Computed values

SCAN gives orthorhombic WV2Si6 [#21] (remark: doubtful: it includes the strain energy of another functional's geometry) an energy of formation of -0.36 eV/atom. BEEF-vdW gives rhombohedral NbZr3C2N2 [#166] (remark: doubtful: it includes the strain energy of another functional's geometry) an energy of formation of -1.25 eV/atom. DFT-r2SCAN predicts that orthorhombic lithium zinc germanate [#31] has an energy of formation of -2.04 eV/atom. DFT-r2SCAN gives monoclinic V10TiHf [#12] an energy of formation of 0.09 eV/atom.